DFT results

Calculations on BePbP2 (I-42d) with r2SCAN yield a net magnetization of 0.00 μB per atom.